tetragonal AgCuIn in I4mm
functional: HSE06
B_0: 84 GPa

tetragonal LaTi₂Si₂C in P4/mmm
functional: PET-OMAD-S (machine-learned potential)
B_0: 122 GPa